First-principles data

Q: What does r²SCAN give for Na4Ag3PbF12 (space group Im-3, No. 204)?
A: The spacing between the uppermost valence band and the next one of like spin is 0.00 eV and the energy separation between the spin-up and spin-down valence-band maxima is 0.65 eV.

Task: estimate the r2SCAN+U result for Rb2KUF6 (space group P21/c, No. 14).
Answer: spacing between the uppermost valence band and the next one of like spin 0.00 eV

Q: What does r²SCAN give for KMnP (space group P4/nmm)?
A: The spacing between the uppermost valence band and the next one of like spin is 0.00 eV.

Task: estimate the r2SCAN+rVV10 result for Na3La2UTe6 (space group C2/m, No. 12).
Answer: spacing between the uppermost valence band and the next one of like spin 0.00 eV

Q: What does r2SCAN+U give for Sr3Co2O4Cl2 (space group I4/mmm, No. 139)?
A: The spacing between the uppermost valence band and the next one of like spin is 0.04 eV.

Q: What does r²SCAN give for RaFe2OS2 (space group Pmmn)?
A: The spacing between the uppermost valence band and the next one of like spin is 0.00 eV.

Task: estimate the r²SCAN result for Rb2NpO4(O2) (space group Immm, No. 71).
Answer: spacing between the uppermost valence band and the next one of like spin 0.20 eV

Q: What does r²SCAN give for KPuF6 (space group P-31c)?
A: The spacing between the uppermost valence band and the next one of like spin is 0.00 eV and the energy separation between the spin-up and spin-down valence-band maxima is 1.51 eV.

Q: What does r2SCAN+U+rVV10 give for CsTiI3 (space group C2/c)?
A: The spacing between the uppermost valence band and the next one of like spin is 0.00 eV.

Task: estimate the r2SCAN+U result for Ni2PtF8 (space group C2/m, No. 12).
Answer: spacing between the uppermost valence band and the next one of like spin 0.01 eV

Task: estimate the r²SCAN result for Cu6ZnFe2Sn3S12 (space group I-4).
Answer: spacing between the uppermost valence band and the next one of like spin 0.00 eV

Task: estimate the r2SCAN+rVV10 result for rhodium(V) fluoride (space group C2/c, No. 15).
Answer: spacing between the uppermost valence band and the next one of like spin 0.00 eV